{"compound": "low-density a-InGaZnO4 (ρ = 4.75 g/cm³)", "system": "In atom (bonded to 5 O; 3.10 Å from the defect) at interstitial H (charge -1; as H on metal; nearest metals Zn at 1.6 Å, In at 2.5 Å, Zn at 2.7 Å, Zn at 3.0 Å and In at 3.1 Å)", "method": "r²SCAN", "remark": "such values missed their lab check, which had only other elements; a learned potential made the glass; usually not the lowest form at this charge; includes a lasting rearrangement of the glass", "indium-115 quadrupolar coupling C_Q [MHz]": -150, "EFG asymmetry parameter η": 0.42}
{"compound": "reaction Ru(EtCp)2(g) + 28 O3(g) → Ru(s) + 14 CO2(g) + 9 H2(g) + 28 O2(g)", "method": "ωB97M(2) with measured sublimation enthalpies", "remark": "the same calculation in ωB97M-V missed its lab check", "ΔH_rxn(298 K) [eV]": -108.57}